Pb on Ge(111) was studied in r2SCAN with HSE06 band edges, where its Ec − EF at the interface equals 0.729 eV and its EF − Ev at the interface equals -0.0760 eV. Measurements on Pb on Ge find a Schottky barrier for electrons of 0.38 eV (300 K, n-type, highest reported value).
an AuGa2/AlGaAs2(001) stack was studied in r2SCAN with HSE06 band edges (remark: this method failed a lab check: a barrier's change between two contacts on one III–V crystal; this method failed a lab check: a barrier's change between two nitrides or other such compounds on Si or Ge), where its Ec − EF at the interface equals 1.11 eV and its EF − Ev at the interface equals 0.628 eV.
rhombohedral AlF3(01-12) with a hexagonal Ti5Si3(10-10) overlayer was studied in r2SCAN+rVV10 with HSE06 band edges (remark: this method failed a lab check: a barrier's change between two metals on one substrate), where its Ec − EF at the interface equals 3.25 eV and its EF − Ev at the interface equals 7.49 eV.
orthorhombic SrTa2O6(100) with a cubic LaRh2(110) overlayer was studied in r2SCAN+rVV10 with HSE06 band edges (remark: this method failed a lab check: a barrier's change between two metals on one substrate), where its Ec − EF at the interface equals 0.341 eV and its EF − Ev at the interface equals 4.46 eV.
Within r2SCAN+rVV10 with HSE06 band edges, the interface between Au(111) and brookite-structured TiO2(001) is found to have an Ec − EF at the interface of 0.967 eV. Experiment gives Au on TiO2 a Schottky barrier for electrons of 1 eV (film, approximate, air pressure lowered to 40 mbar, current-voltage).
cubic MgO(100) with a hexagonal Ti3SiC2(10-12) overlayer was studied in r2SCAN+rVV10 with HSE06 band edges (remark: this method failed a lab check: a barrier's change between two metals on one substrate), where its Ec − EF at the interface equals 2.71 eV and its EF − Ev at the interface equals 3.98 eV.
Within r2SCAN+rVV10 with HSE06 band edges, the interface between Cu(111) and WO3(001) is found to have an Ec − EF at the interface of 0.214 eV.
Within r2SCAN+rVV10 with HSE06 band edges, Fm-3m ScS(100) on P63mc CdS(10-10) (remark: this method failed a lab check: a barrier's change between two metals on one substrate) is found to have an Ec − EF at the interface of -0.163 eV and an EF − Ev at the interface of 2.35 eV.